With LDA, we obtain for AlSCl (space group P3m1) a cell volume per atom of 21.9 Å³/atom.
With r2SCAN, we obtain for Mo6PtGa (space group Pm-3) a cell volume per atom of 15.3 Å³/atom.
Calculations on orthorhombic rubidium potassium gold arsenide (RbKAuAs) (space group Ama2) with PBEsol yield a cell volume per atom of 30.4 Å³/atom.
With PBEsol+D3(BJ), we obtain for trigonal indium gallium aluminum arsenide (InGaAlAs3) (space group P3m1) (uniaxially strained by -1.5% along [0001]) a cell volume per atom of 23.7 Å³/atom.
With HISS, we obtain for orthorhombic Sr3SiCl2 (space group Immm) a cell volume per atom of 31.5 Å³/atom.
Calculations on monoclinic Sn6As5P (space group Cm) with r2SCAN+rVV10 yield a cell volume per atom of 27.5 Å³/atom.
With PBEsol, we obtain for Sr2Mg2HfScPt4 (space group C222) a cell volume per atom of 22.0 Å³/atom.
With optB86b-vdW, we obtain for cubic vanadium iridium germanide (VIrGe) (space group F-43m) a cell volume per atom of 16.4 Å³/atom.